Simulation summary

Within HSE, a (010)-oriented surface of orthorhombic BeZnTe₂ in Pna2₁ (film thickness 8.2 Å) is found to have an average nearest-neighbor distance of 2.443 Å, a film thickness measured between the outermost atomic centers of 6.770 Å and a shortest interatomic distance d_min of 2.350 Å.

Within GGA-PBEsol, a (010)-oriented surface of orthorhombic SmAsTe in Pnma (film thickness 4.0 Å) is found to have an average nearest-neighbor distance of 2.714 Å, a film thickness measured between the outermost atomic centers of 3.381 Å and a shortest interatomic distance d_min of 2.450 Å.

The (11-20) surface of LaAu2ZnGa2 in P-3m1 (6.6 Å film) was studied in r²SCAN, where its average nearest-neighbor distance equals 2.690 Å, its film thickness measured between the outermost atomic centers equals 4.819 Å and its shortest interatomic distance d_min equals 2.561 Å.

A (110)-oriented surface of tetragonal Ca₃SnSe₄ in P4/mmm (film thickness 11.8 Å) was studied in HSE, where its average nearest-neighbor distance equals 2.869 Å, its film thickness measured between the outermost atomic centers equals 9.051 Å and its shortest interatomic distance d_min equals 2.716 Å.

Within r²SCAN, the (10-10) surface of Mg3Y3IrPt2 in P-62m (12.6 Å film) is found to have an average nearest-neighbor distance of 2.777 Å, a film thickness measured between the outermost atomic centers of 11.16 Å and a shortest interatomic distance d_min of 2.653 Å.

A (100)-oriented surface of tetragonal CsAuBr₃ perovskite in I4/mmm (film thickness 15.3 Å) was studied in r²SCAN, where its average nearest-neighbor distance equals 2.741 Å, its film thickness measured between the outermost atomic centers equals 15.13 Å and its shortest interatomic distance d_min equals 2.415 Å.

Within r²SCAN, a (100)-oriented surface of tetragonal YZnRhGe₂ in I-4m2 (film thickness 8.0 Å) is found to have an average nearest-neighbor distance of 2.518 Å, a film thickness measured between the outermost atomic centers of 6.681 Å and a shortest interatomic distance d_min of 2.386 Å.

A (100)-oriented surface of tetragonal TiPtAu in P4/nmm (film thickness 10.1 Å) was studied in r²SCAN, where its average nearest-neighbor distance equals 2.611 Å, its film thickness measured between the outermost atomic centers equals 8.519 Å and its shortest interatomic distance d_min equals 2.492 Å.

A (001)-oriented surface of orthorhombic CaMgIn in Pnma (film thickness 17.5 Å) was studied in r²SCAN, where its average nearest-neighbor distance equals 3.054 Å, its film thickness measured between the outermost atomic centers equals 16.01 Å and its shortest interatomic distance d_min equals 2.893 Å.

The (100) surface of Pd8AgZn2 in C2/m (6.5 Å film) was studied in r²SCAN, where its average nearest-neighbor distance equals 2.594 Å, its film thickness measured between the outermost atomic centers equals 5.399 Å and its shortest interatomic distance d_min equals 2.501 Å.

Within r²SCAN, the (11-20) surface of RhPd2In6 in P-3m1 (8.9 Å film) is found to have an average nearest-neighbor distance of 2.700 Å, a film thickness measured between the outermost atomic centers of 6.905 Å and a shortest interatomic distance d_min of 2.674 Å.

Within r²SCAN, a (001)-oriented surface of orthorhombic YGeBi in Cmcm (film thickness 6.2 Å) is found to have an average nearest-neighbor distance of 2.904 Å, a film thickness measured between the outermost atomic centers of 4.743 Å and a shortest interatomic distance d_min of 2.398 Å.

The (001) surface of SrPo in Fm-3m (13.5 Å film) was studied in HSE, where its average nearest-neighbor distance equals 3.383 Å, its film thickness measured between the outermost atomic centers equals 10.45 Å and its shortest interatomic distance d_min equals 3.339 Å.

A (11-20)-oriented surface of rhombohedral Ti₂Mo₃ in R-3m (film thickness 11.0 Å) was studied in r²SCAN, where its average nearest-neighbor distance equals 2.615 Å, its film thickness measured between the outermost atomic centers equals 8.733 Å and its shortest interatomic distance d_min equals 2.560 Å.

A (10-10)-oriented surface of hexagonal Mg₃RhCu₂In₃ in P-62m (film thickness 13.1 Å) was studied in r²SCAN, where its average nearest-neighbor distance equals 2.686 Å, its film thickness measured between the outermost atomic centers equals 11.67 Å and its shortest interatomic distance d_min equals 2.616 Å.

A (100)-oriented surface of tetragonal silver tantalate (film thickness 8.3 Å) was studied in HSE, where its average nearest-neighbor distance equals 2.014 Å, its film thickness measured between the outermost atomic centers equals 7.630 Å and its shortest interatomic distance d_min equals 1.823 Å.

Within GGA-PBEsol, a (110)-oriented surface of tetragonal VRu₃Si₂ in P4/mmm (film thickness 8.2 Å) is found to have an average nearest-neighbor distance of 2.473 Å, a film thickness measured between the outermost atomic centers of 6.354 Å and a shortest interatomic distance d_min of 2.418 Å.

Within GGA-PBEsol, a (11-20)-oriented surface of trigonal CsScCdBr₆ in P312 (film thickness 14.0 Å) is found to have an average nearest-neighbor distance of 2.703 Å, a film thickness measured between the outermost atomic centers of 13.77 Å and a shortest interatomic distance d_min of 2.451 Å.

A (11-20)-oriented film of KZrTe₂ (thickness: approx. 8 Å, indexing: ordered cell, substitution: Rb for outermost K) was studied in GGA-PBEsol, where its average nearest-neighbor distance equals 2.967 Å, its height difference Δz between the highest and lowest atoms equals 7.294 Å and its substituent–host nearest-neighbor distance in the film equals 3.637 Å.

Within HSE, the (11-20) surface of Cd3Hg2Se5 in R3m (6.5 Å film) is found to have an average nearest-neighbor distance of 2.607 Å, a film thickness measured between the outermost atomic centers of 4.709 Å and a shortest interatomic distance d_min of 2.580 Å.

Within r²SCAN, a (110)-oriented surface of monoclinic IrBiP in P2₁/c (film thickness 8.6 Å) is found to have an average nearest-neighbor distance of 2.407 Å, a film thickness measured between the outermost atomic centers of 8.549 Å and a shortest interatomic distance d_min of 2.204 Å.

A (10-10)-oriented surface of trigonal Mg₃Pd₄Al₂ in P-3m1 (film thickness 11.3 Å) was studied in r²SCAN, where its average nearest-neighbor distance equals 2.588 Å, its film thickness measured between the outermost atomic centers equals 10.24 Å and its shortest interatomic distance d_min equals 2.451 Å.

A (110)-oriented surface of post-perovskite calcium metastannate (film thickness 6.0 Å) was studied in HSE, where its average nearest-neighbor distance equals 2.039 Å, its film thickness measured between the outermost atomic centers equals 5.039 Å and its shortest interatomic distance d_min equals 1.939 Å.

A (010)-oriented surface of monoclinic ordered GaP₀.₅Sb₀.₅ in Cm (film thickness 10.2 Å) was studied in HSE, where its average nearest-neighbor distance equals 2.423 Å, its film thickness measured between the outermost atomic centers equals 8.978 Å and its shortest interatomic distance d_min equals 2.316 Å.